Calculated properties

Q: What does WC give for the scandium palladium copper germanide ScPdCuGe₂ in I4̄m2 (-1.2% biaxial strain in the (001) plane)?
A: The DOS within ~0.2 eV of EF is 0.367 states/eV per atom, the strain energy per atom is 2.092 meV per atom and the mean biaxial stress (tension positive) is -1.885 GPa.

Q: What does evGW@r2SCAN give for AlBN₂ in Pc?
A: The computed electronic band gap is 4.5 eV.

Q: What does r2SCAN give for SbAsN₆ in R3 (+1% uniaxial strain along [11-20])?
A: The wavenumber of the lowest-lying optical phonon at the Brillouin zone centre (negative if imaginary) is 129.9 cm^-1.

Task: estimate the HSE06 result for ordered Sr₀.₅Ca₁.₅SnO₄ in Pm.
Answer: isotropic shear modulus μ (Hill approximation) 65.57 GPa, Hill Young's modulus EH 167.8 GPa, max. Γ phonon freq. (computed cell) 628.0 cm^-1, energy relative to the composition-weighted average of Ca₂SnO₄ and Sr₂SnO₄ in their Pbam forms 6.400 meV per atom, VRH Poisson's ratio 0.279 and longitudinal wave velocity of the polycrystalline aggregate 6.509 km/s